First-principles data

## metathesis reaction NiCl₂ + SiH₂Cl₂ → NiHCl + SiHCl₃ in the gas phase
r2SCAN-D4//ωB97X-D3(BJ) results
remark: not checked against measurements
298 K reaction enthalpy: 62.6 kJ mol⁻¹

## cubic Y₂O₃ in No. 206, H–Hf defect pair (Hᵢ–Hf_{Y}), q = +1, S = 1/2, 6-fold coordinated Y site with a mean O–Y distance of 2.28 Å, approximate C1 symmetry
HSE06 results
remark: this charge is never the stable one
net unpaired spin on all hydrogen atoms combined: 0.62 electrons
net unpaired spin on all hafnium atoms combined: 0.00 electrons
net unpaired spin on all oxygen atoms combined: 0.38 electrons
net unpaired spin on all yttrium atoms combined: 0.00 electrons

## MgZnO₂ (Pmc2₁) with 6.25% Ce substitution for Zn (1.3×10²¹ cm⁻³), ordered alloy, neutral dopants in a periodic supercell, undoped r2SCAN lattice parameters, without SOC
r²SCAN results
remark: the same calculation in HSE06 missed its lab check; dopant states pin the Fermi level, so the carrier count is an estimate
Fermi level position with respect to the valence band edge (EF − Ev): 3.673 eV
increase in the optical absorption threshold energy: 1.028 eV
electron conductivity effective mass: 0.530 mₑ
unscreened plasma frequency: 1.71 eV

## a single Bi adatom on Al(111)
RPBE results
remark: the same calculation in r2SCAN+rVV10 missed its lab check on barriers
hopping diffusion barrier E_hop along the lowest-barrier direction: 0.180 eV

## Ge(100)-2×1 with the dangling bond of every dimer atom saturated by one H, etch step (*Ge)GeF3 → *GeF + GeF2(g) (GeF2 leaving; once the site has reacted with 2 HF), computational cell spanning 1.28 nm² in the surface plane
HSE06-D3(BJ)//r2SCAN+rVV10 results
remark: r2SCAN+rVV10 missed its lab check on barriers
Ea: 1.13 eV
max(E_later − E_earlier) over all pairs of states on the reaction pathway, desorption included: 1.23 eV

## OH-covered monoclinic HfO₂(-111) (2.3 terminal OH nm⁻², 2.3 bridging OH nm⁻²), band of the antisymmetric Hf-O stretch of O bonded to three Hf and Ru (the higher in wavenumber of 2 such; one mode per cell) at the reacting site after the step O-H* + RuCp2 → O-Ru(C5H5)* + CpH, cell covering 1.3 square nanometres
r2SCAN+rVV10 results
remark: such values missed their lab check in r2SCAN+rVV10; the product may have lower forms; less sure, as it couples to atoms that were held
vibrational frequency in the harmonic approximation: 602 cm⁻¹
harmonic wavenumber after deuteration (H → D): 599 cm⁻¹

## pristine Ir(111), band of the C-H stretch of CH3 bonded to N (the lower in wavenumber of 2 such; 3 modes per cell) at the reacting site after the step Ti(NMe2)4 → Ti(NMe2)3* + NMe2*, cell covering 1.0 square nanometres
PBEsol results
remark: not checked against measurements; the product may have lower forms
infrared band strength per cell for out-of-plane polarisation: 0.9 km/mol

## CHCHCCHCHC/Rh(100) adsorption system
optB88-vdW//rev-vdW-DF2 results
remark: the same calculation in rev-vdW-DF2 missed its lab check
E_form using CH₄ gas and H₂ gas as references: 5.28 eV

## a-InGaZnO₄ cooled at a rate of 3 × 10¹² K/s, In atom (with a share of the trapped electrons; neighbours O at 2.05, 2.20 and 2.29 Å; H at 1.79 Å; nearest metal In at 2.85 Å; 1.79 Å from the defect) at an O vacancy with one H 2.9 Å away (charge -1; as H on metal; the missing O was bonded to 3 In; the metals nearest to the vacant site are In at 1.9 Å, In at 1.9 Å, In at 2.0 Å, Zn at 2.9 Å and Ga at 3.5 Å)
r²SCAN results
remark: such values missed their lab check, which had only other elements; a learned potential made the glass; metals trap two of the electrons, and in HSE06 such forms are almost never as stable as charge +1; includes a lasting rearrangement of the glass
C_Q(¹¹⁵In): 208 MHz
asymmetry parameter of the nuclear quadrupole interaction: 0.71

## alpha-quartz GeO2 in P3121, Hf on Ge's site next to a vacancy of O, charge +1, spin 1/2, about C1 symmetry, nucleus: Hf with 5 O at 1.88 to 2.40 Å, part of the defect, 4.49 Å from the atom with the most spin
r2SCAN on HSE06 geometries results
remark: this charge is never the stable one; the isotropic part lacks core polarization
isotropic hyperfine coupling constant of ¹⁷⁷Hf: 0.43 MHz
axial part (A∥ − A_iso)/2 of the ¹⁷⁷Hf hyperfine tensor: 0.01 MHz

## a-GaZnO (Ga:Zn = 5:1), O atom (bonded to 3 Ga at 1.85 to 1.95 Å) (the higher in coupling of 2 such), defect-free, melt-quenched sample 8
r²SCAN results
remark: such values missed their lab check; a learned potential made the glass
¹⁷O quadrupole coupling constant (C_Q): 5.43 MHz
asymmetry parameter of the nuclear quadrupole interaction: 0.25

## TiAl in No. 123, L1₀, (110)[1-10] shear, other stresses relaxed
RPBE results
true (Cauchy) shear stress when sheared by 1.4%: 0.58 GPa
true (Cauchy) shear stress when sheared by 3.5%: 1.38 GPa
true (Cauchy) shear stress when sheared by 7%: 2.59 GPa
true (Cauchy) shear stress when sheared by 10.5%: 3.87 GPa
true (Cauchy) shear stress when sheared by 14%: 5.09 GPa
true (Cauchy) shear stress when sheared by 17.5%: 6.05 GPa

## the reaction Al(C2H5)(Cp)* → Al(C2H5)* + (Cp)* on Al/Co-terminated CoAl(110)
harmonic transition-state theory on rev-vdW-DF2 results
remark: this method missed its lab check on barriers; an adsorbate's ring lies on the surface, and has nearly left its metal
decadic logarithm of the forward rate coefficient in s⁻¹ at 200 °C: 8.6
decadic logarithm of the forward rate coefficient in s⁻¹ at 300 °C: 9.5
decadic logarithm of the forward rate coefficient in s⁻¹ at 400 °C: 10.1

## GaEt3 adsorbed on fluorinated β-Ga2O3(010), with 2.9 terminal F and 8.7 bridging F per nm², intact molecule, surface coverage 0.73 nm^-2
r2SCAN+rVV10 results
remark: not checked against measurements; the surface is metastable, as it has a lower form; at best metastable, as a reacted form is lower in r2SCAN+rVV10
adsorption energy E_ads (negative = exothermic): -1.39 eV

## zinc blende GaN co-doped with 37.5% Mg and 12.5% W on the cation sites, stress-free, Ga₂₄Mg₁₈W₆N₄₈ SQS supercell, one configuration
r2SCAN+rVV10 results
remark: not checked against measurements
ΔE vs. wurtzite (B4): -29.6 meV per formula unit

## extra Mn atom in porous OSG (SiCOH) with CH3:Si = 2:3, charge q = +2, EF − E_VBM = Eg/2, mean of the per-cell minimum-energy sites
PBEsol on r2SCAN geometries results
remark: not checked against measurements; the glass is a bond-switching model
heat of solution relative to bulk Mn: 3.86 eV
incorporation energy relative to an isolated Mn atom: -0.69 eV

## amorphous GeSe2, reaction Ge-Se + NH3 → Ge-NH2 + H-Se of one molecule with one Ge-Se bond, at one 2.4 Å bond picked as typical, with the attacked Ge bonded to 4 Se, and the leaving Se to 2 Ge at an angle of 101° to the bond
rev-vdW-DF2 on r2SCAN+rVV10 geometries results
remark: the same calculation in r2SCAN+rVV10 missed its lab check on reaction energies; a learned potential made the glass
reaction energy relative to the gas-phase molecule and the pristine glass (negative = exothermic): 0.96 eV

## HfZrO₄ in No. 7, Zn substituting for Hf (ZnHf), polar orthorhombic phase, Hf and Zr in alternate (001) planes, charge -1, spin 1/2, about C1 symmetry, nucleus: Zn with 6 O at 2.09 to 2.26 Å, part of the defect, 2.09 Å from the atom with the most spin
PBEsol on HSE06 geometries results
remark: this charge is never the stable one
net unpaired spin inside the atomic Voronoi polyhedron: 0.007 electrons

## SiO₂(101) (α-cristobalite, 4.9 single silanols/nm²), band of the O-H stretch of weakly hydrogen-bonded OH bonded to Si (mixed with the O-H stretch of weakly hydrogen-bonded OH bonded to La and Si; one mode per cell) at the reacting site after the step La-O-H* + Hf(NMe2)4 → La-O-Hf(NMe2)3* + HNMe2 (earlier: LaCp3 binds at O-H and loses Cp as CpH, then H2O replaces the grafted group's Cp with OH, releasing CpH (twice)), cell covering 1.6 square nanometres
r2SCAN+rVV10 results
remark: other bonds also changed, which the equation doesn't show; the product may have lower forms
avg. bond length (stretching bonds): 0.969 angstrom
Cartesian interatomic force constant along the bond: 46.8 eV/Å²
relative weight of the specified vibration in the band: 79 %
length of the H···O hydrogen bond: 2.34 angstrom

## polar orthorhombic (Pca21) HfO2 with Sr on 3.12% of the cation sites and W on 3.12% of the cation sites, stress-free, one quasi-random Hf30SrWO64 cell, single domain, axis 1 the long one and 3 along the polarization as counted from fluorite
r²SCAN results
remark: not checked against measurements
C11: 327 GPa
C22: 394 GPa
C33: 383 GPa
C23: 127 GPa
C13: 93 GPa
C12: 126 GPa

## Cl on S's site beside Cl on S's site across the layer in free-standing monolayer 2H-WS2
r2SCAN+rVV10 results
remark: such values missed their lab check
acceptor ionization energy (0/-): 1.92 eV
(0/-) acceptor level below the conduction band: 0.05 eV
(0/-1) transition level referenced to vacuum: -4.03 eV

## single nitrogen atom on the (110) face of niobium
transition-state theory on PBEsol with r2SCAN+rVV10's prefactor results
remark: the same calculation in r2SCAN+rVV10 missed its lab check on barriers
Γ_hop per path in the easiest direction at 25 °C: 1.1e-09 s⁻¹
Γ_hop per path in the easiest direction at 100 °C: 2.6e-05 s⁻¹
Γ_hop per path in the easiest direction at 250 °C: 2.6 s⁻¹
Γ_hop per path in the easiest direction at 400 °C: 1600 s⁻¹

## missing O atom with Se added, near the boundary of amorphous SiO₂ on amorphous InGaZnO₄, z = 0.8 Å into amorphous InGaZnO₄, with z = 0 at interface 1
r²SCAN results
remark: one site in one model; a lower structure may be missing; not checked against measurements
binding energy Eb referenced to an isolated Se atom, positive for a bound state, with the defect charge unchanged at +2: 1.66 eV
binding energy with respect to atomic Se (positive = exothermic binding) at EF = EV + Eg/2 of amorphous InGaZnO₄: 1.66 eV
selenium binding energy (positive when bound, relative to the free atom) for EF at the bottom of the conduction band of amorphous InGaZnO₄: 2.63 eV

## adsorbed tantalum cluster of 5 atoms on single-layer MoTe₂, no reaction with the surface
r2SCAN+rVV10 results
remark: this method missed its lab check; the flat form isn't level
flat-lying to heaped or upright conversion energy: -2.15 eV

## BSG oxide with a 4:15 B-to-Si atomic ratio (simulation cell Si₃₀B₈O₇₂), reaction Si-O + H2 → Si-H + H-O of one molecule with one Si-O bond, single typical site: bond length 1.62 Å, Si under attack with 4 O neighbors, departing O with 2 Si neighbors and a bond angle of 136°
r2SCAN+rVV10 results
remark: this method missed its lab check on reaction energies; the glass is a bond-switching model
reaction energy relative to the gas-phase molecule and the pristine glass (negative = exothermic): 1.30 eV

## a-GaZnO (Ga:Zn = 1:2), Zn atom (neighbours O at 1.89, 1.95, 1.95 and 2.02 Å; nearest metal Zn at 2.75 Å), defect-free, melt-quenched sample 7
r²SCAN results
remark: not checked against measurements; a learned potential made the glass
initial-state Zn 1s core-level binding energy shift relative to the Zn average in the defect-free film: 0.27 eV

## substitutional Cl on the O site in amorphous In-Zn-O (In:Zn = 5:1), parent site O, CN = 3: Zn (1.93 Å), In (2.10 Å), In (2.14 Å)
HSE06 results
remark: a learned potential made the glass; not checked against measurements; one site in one model; a lower form exists
Fermi level, counted upwards from the conduction band minimum, at which the ion takes two electrons and parts into a neutral O vacancy and a distant ion (charge +1): 0.88 eV

## V_O–H complex near the Al₂O₃/4H-SiC(0001) interface, in a-Al₂O₃ 0.8 Å from interface 1, the Si-face 4H-SiC(0001)/a-Al₂O₃ interface
HSE06 results
remark: one site in one model; a metastable level; the passivant doesn't stay bonded at the defect; this method missed its lab check
Et − Ev (+3/+2), 4H-SiC: 0.89 eV

## exit-channel complex of the protolysis Rh(CH₂CHCH₂)(CO)₂(g) + CH₃CH₂OH(g) → Rh(CH₃CH₂O)(CO)₂(g) + CH₃CHCH₂(g), singlet spin state
r2SCAN-D4//ωB97X-D3(BJ) results
remark: not checked against measurements
enthalpy relative to the separated reactants at 298 K: -13.7 kJ mol⁻¹

## a-InGaO (In:Ga = 1:1), O atom (bonded to 1 In and 2 Ga at 1.85 to 2.08 Å), defect-free, melt-quenched sample 6
r²SCAN results
remark: such values missed their lab check; a learned potential made the glass
¹⁷O quadrupole coupling constant (C_Q): 4.97 MHz
asymmetry parameter of the nuclear quadrupole interaction: 0.20

## Re on W's site in amorphous W36Si14N50, mean over sites
PBEsol on r2SCAN geometries results
remark: not checked against measurements; a learned potential made the glass
substitution energy with bulk Re and bulk W as reference states: 0.32 eV

## subsurface oxygen occupying an interstitial position in Al-terminated Al₃Ti(110), adsorbate density 5.7 O nm⁻² (4/cell), lowest-energy position of the weakest-bound atom for depths from 2.15 to 5 Å, remaining adsorbates on the surface
RPBE on rescaled rev-vdW-DF2 geometries results
remark: the same calculation in rev-vdW-DF2 missed its lab check on pure metals; reference state: metastable, as a structure with another adatom moved lies lower
ΔE vs. O(ads): 1.60 eV